Computed values

Formula	Case	Theory	Remark	Quadrupole coupling C_Q of ¹⁷O [MHz]
amorphous InGaZnO4 of low density (5.53 g/cm³)	O atom (bonded to 2 In and 1 Ga at 1.86 to 2.16 Å), defect-free, quenched sample 1	r²SCAN with semicore states	such values missed their lab check; a learned potential made the glass	5.27
amorphous In-Ga-Zn oxide (In:Ga:Zn = 3:1:2)	O atom (bonded to 3 In and 1 Ga at 1.85 to 2.36 Å), defect-free, quenched sample 3	HSE06 on r²SCAN geometries	such values missed their lab check; a learned potential made the glass	-4.17